reaction of YF$_2$(H$_2$O)–OY(OH)$_2$(H$_2$O) (model compound for Y$_2$O$_3$) with HF and the H$_3$O⁺ ion that cleaves the Y–O linkage in water, 3 further explicit waters, etchant at 1 mol/L, its parts already together, a path on which the metal first binds the new group
functional: ωB97M-V/SMD//B3LYP-D4
remark: this method missed its lab check; includes the metal's uptake of water; the metal may hold too few waters; forms with a further bridge, which can be much lower, were left out
electronic energy of the pre-reaction complex with respect to the separated reactants: -259.0 kJ/mol
electronic energy of the first transition state (Y-F bond formation) relative to the separated reactants: -246.9 kJ/mol
electronic energy of the uncleaved intermediate with a new non-water group attached to the metal, relative to the sum of the isolated reactant energies: -297.0 kJ/mol
electronic energy of the yttrium–oxygen bond cleavage transition state (TS2) referenced to the infinitely separated reactants: -258.0 kJ/mol
electronic energy of the post-reaction complex with respect to the separated reactants: -259.5 kJ/mol